Compound & System & Functional & Remark & Result \\
\hline
zinc blende AlN with Ca on 8.33% of the cation sites and Ge on 8.33% of the cation sites & stress-free, one quasi-random Al40Ca4Ge4N48 cell & r2SCAN+rVV10 & not checked against measurements & unit-cell dimension a 4.439 Å \\
Al-doped polar orthorhombic ZrO$_{2}$ (Pca2₁) with Al on 6.25% of cation sites and charge-compensating vacancies on 1.56% of O sites & fully relaxed, single Zr$_{30}$Al$_{2}$O$_{63}$ SQS & DFT-r2SCAN & not checked against measurements & unit-cell dimension a 5.276 Å; lattice constant b 5.054 Å; unit-cell edge c 5.081 Å \\
Na/Y co-substituted wurtzite ZnO with cation-site fractions of 8.33% Na and 8.33% Y & fully relaxed, single Zn$_{40}$Na$_{4}$Y$_{4}$O$_{48}$ SQS & DFT (LDA) & not checked against measurements & unit-cell dimension a 3.269 Å; unit-cell edge c 5.156 Å \\
perovskite modification of SmScO$_{3}$ & orthorhombic Pnma, fully relaxed, pseudocubic setting with a ≤ b ≤ c & r2SCAN+rVV10 & - & length of lattice vector a 3.971 Å; lattice parameter b 3.984 Å; cell parameter along the c axis 3.984 Å; cell volume per formula unit 62.96 Å^3 \\
Mg/Si co-substituted wurtzite AlN with cation-site fractions of 16.7% Mg and 16.7% Si & (0001) film, biaxial strain ε = -2%, one quasi-random cation arrangement in an Al$_{32}$Mg$_{8}$Si$_{8}$N$_{48}$ cell & DFT-r2SCAN & not checked against measurements & unit-cell dimension a 3.058 Å; unit-cell edge c 5.047 Å \\
Al-doped polar orthorhombic HfO$_{2}$ (Pca2₁) with Al on 6.25% of cation sites and charge-compensating vacancies on 1.56% of O sites & (111) film, biaxial strain ε = 0%, one quasi-random cation arrangement in a Hf$_{30}$Al$_{2}$O$_{63}$ cell & DFT (LDA) & not checked against measurements & unit-cell dimension a 5.167 Å; lattice constant b 4.961 Å; unit-cell edge c 4.976 Å \\
sphalerite-structure AlN:(Mg,Zr) with 4.17 at.% Mg and 4.17 at.% Zr relative to all cations & fully relaxed, single Al$_{44}$Mg$_{2}$Zr$_{2}$N$_{48}$ SQS & DFT (LDA) & not checked against measurements & unit-cell dimension a 4.380 Å \\
C-substituted anatase TiO$_{2}$ (1 C on Ti sites per 8 formula units) & stress-free, space group P1, the ideal anatase cell's axes a ≤ b & DFT-PBEsol & not checked against measurements & length of lattice vector a 3.760 Å; lattice parameter b 3.824 Å; cell parameter along the c axis 9.529 Å; cell volume per formula unit 34.24 Å^3; maximum deviation of the cell angles from 90° 1.6 deg \\
Al-doped rutile TiO$_{2}$ with 2 Al replacing Ti and 1 O vacancy per 8 formula units & film orientation: (110), biaxial strain: -2%, space group: Cm, configuration: lowest in energy found, axes: ideal rutile cell with a ≤ b & DFT-PBEsol & not checked against measurements & length of lattice vector a 4.543 Å; lattice parameter b 4.543 Å; cell parameter along the c axis 2.889 Å; cell volume per formula unit 29.74 Å^3; maximum deviation of the cell angles from 90° 4.0 deg \\
Sr-doped polar orthorhombic ZrO$_{2}$ (Pca2₁) with Sr on 6.25% of cation sites and charge-compensating vacancies on 3.12% of O sites & (111) film, biaxial strain ε = -2%, one quasi-random cation arrangement in a Zr$_{30}$Sr$_{2}$O$_{62}$ cell & DFT-PBEsol & not checked against measurements & unit-cell dimension a 5.238 Å; lattice constant b 5.036 Å; unit-cell edge c 5.104 Å \\
perovskite SrTiO$_{3}$:Ca (4 Ca_Sr per 8 f.u.) & single SQS, (001) film under +2% biaxial strain, space group Pm, pseudocubic axes a ≤ b & DFT-PBEsol & not checked against measurements; for one orientation of the dopants & length of lattice vector a 3.940 Å; lattice parameter b 3.940 Å; cell parameter along the c axis 3.788 Å; cell volume per formula unit 58.82 Å^3 \\
planar-constrained hexagonal h-Al$_{0.75}$Sc$_{0.25}$N with 8.33% of the cations replaced by Ga & in-plane cell vectors of the wurtzite phase's (0001) plane scaled by +2% biaxial strain, one special quasi-random Al$_{32}$Sc$_{12}$Ga$_{4}$N$_{48}$ cell & r2SCAN+rVV10 & not checked against measurements & unit-cell dimension a 3.288 Å; unit-cell edge c 4.416 Å \\